KLi₂NpBr₆ (space group R3, #146) by r2SCAN+rVV10 => Np magnetic moment 3.77 Bohr magnetons
La₂Mg (space group I4/mmm, #139) by r2SCAN meta-GGA => La magnetic moment 0.21 Bohr magnetons, Mg magnetic moment -0.07 Bohr magnetons
Rb2UPuSe4 (space group P2/m) by r2SCAN+rVV10 => U magnetic moment 2.58 Bohr magnetons, Pu magnetic moment 4.96 Bohr magnetons
Rb₃CrPu₂Se₆ (space group C2/m, #12) by r2SCAN+rVV10 => Cr magnetic moment 3.12 Bohr magnetons, Pu magnetic moment 4.81 Bohr magnetons
LiNi₄Cd (space group F4̄3m, #216) by r2SCAN meta-GGA => Ni magnetic moment 0.48 Bohr magnetons
LiPuO₃ (space group Pnma, #62) by r2SCAN+U => Pu magnetic moment 2.77 Bohr magnetons
YZnAl (space group Pnma, #62) by r2SCAN meta-GGA => Y magnetic moment 0.11 Bohr magnetons
TaCoNiRu (space group Pmmm, #47) by r2SCAN meta-GGA => Ta magnetic moment -0.19 Bohr magnetons, Co magnetic moment 1.46 Bohr magnetons, Ni magnetic moment 0.09 Bohr magnetons, Ru magnetic moment 0.36 Bohr magnetons
CaCe₂PuN₄ (space group Imma, #74) by r2SCAN meta-GGA => Pu magnetic moment 4.25 Bohr magnetons
VAl₁₂ (space group Im3̄, #204) by r2SCAN meta-GGA => V magnetic moment 1.26 Bohr magnetons
Mn₅Al₂SiB₂ (space group P4/mbm, #127) by r2SCAN meta-GGA => Al magnetic moment -0.05 Bohr magnetons, Si magnetic moment -0.07 Bohr magnetons, B magnetic moment -0.13 Bohr magnetons
CaNiRu (space group Imma, #74) by r2SCAN meta-GGA => Ca magnetic moment -0.04 Bohr magnetons, Ni magnetic moment 0.58 Bohr magnetons, Ru magnetic moment 0.33 Bohr magnetons
Ra₂CeUO₆ (space group Fm3̄m, #225) by r2SCAN+U => Ce magnetic moment 0.94 Bohr magnetons, U magnetic moment -0.90 Bohr magnetons
Ti₂OF₅ (space group P3₂21, #154) by r2SCAN+U => Ti magnetic moment 0.38 Bohr magnetons, O magnetic moment -0.12 Bohr magnetons
K₃Cr(O₂)₄ (space group I4̄2m, #121) by r2SCAN meta-GGA => Cr magnetic moment 1.05 Bohr magnetons
Li₃MnV(P₂O₇)₂ (space group P1, #1) by r2SCAN+U => Mn magnetic moment 4.18 Bohr magnetons, V magnetic moment 1.56 Bohr magnetons